When ordered Cd₀.₅Hg₀.₅Se (P4̄m2, #115) is calculated with Stillinger-Weber (force field), the G_Hill is 24.59 GPa, the Young's modulus (Voigt–Reuss–Hill average) is 63.81 GPa, the total energy with respect to the Pmn21 structure is 0.010 meV per atom, the Poisson's ratio from the Hill-averaged bulk and shear moduli is 0.298, the longitudinal acoustic velocity (polycrystalline average) is 3.491 km s⁻¹ and the vt (polycrystal) is 1.874 km s⁻¹.